According to LAK + Landauer transport, the S-doped Σ3 (111)[1-10] coherent twin grain boundary of fcc Cu (substituting for Cu, 1.51 solute atoms per nm²) (remark: the same calculation in r2SCAN missed its lab check on pure metals' clean boundaries; the solute hardly binds there; the solute's site lies off the boundary plane; may not be converged) has an impurity-induced excess boundary resistance (resistance × area) of 0.226 fΩ m², a Sharvin-corrected specific resistance of 0.252 fΩ m², a mean electron reflection probability of 21.9 % and an area-normalized Landauer conductance of 0.8703 ×10¹⁵ S/m². At the LAK + Landauer transport level, Cu substituting for Al at the Σ3 (111)[1-10] symmetric tilt grain boundary in CsCl-type NiAl (7.04 solute atoms per nm²) (remark: the same calculation in r2SCAN missed its lab check on pure metals' clean boundaries; the solute hardly binds there; the solute's site lies off the boundary plane; may not be converged) shows an impurity-induced excess boundary resistance (resistance × area) of 0.36 fΩ m², a Sharvin-corrected specific resistance of 1.08 fΩ m², a mean electron reflection probability of 53.8 % and an area-normalized Landauer conductance of 0.4987 ×10¹⁵ S/m². According to PBEsol + Landauer transport, Ta at the (11-24)[1-100] symmetric tilt grain boundary in hcp Ru (substituting for Ru, 3.1 solute atoms per nm²) (remark: the same calculation in r2SCAN missed its lab check on pure metals' clean boundaries; may not be converged) has an impurity-induced excess boundary resistance (resistance × area) of -0.019 fΩ m², a Sharvin-corrected specific resistance of 0.722 fΩ m², a mean electron reflection probability of 55.9 % and an area-normalized Landauer conductance of 0.7733 ×10¹⁵ S/m². According to r2SCAN + Landauer transport, C at the Σ9 (114)[1-10] symmetric tilt grain boundary in bcc Mo (interstitial, 1.19 solute atoms per nm²) (remark: this method missed its lab check on pure metals' clean boundaries) has an impurity-induced excess boundary resistance (resistance × area) of -0.015 fΩ m², a Sharvin-corrected specific resistance of 0.876 fΩ m², a mean electron reflection probability of 51.9 % and an area-normalized Landauer conductance of 0.5919 ×10¹⁵ S/m². At the LAK + Landauer transport level, Mg on the Al site at the Σ3 (112)[1-10] symmetric tilt grain boundary of CsCl-type RuAl (4.59 solute atoms per nm²) (remark: the same calculation in r2SCAN missed its lab check on pure metals' clean boundaries; may not be converged) shows an impurity-induced excess boundary resistance (resistance × area) of 0.114 fΩ m², a Sharvin-corrected specific resistance of 0.811 fΩ m², a mean electron reflection probability of 52.5 % and an area-normalized Landauer conductance of 0.6476 ×10¹⁵ S/m².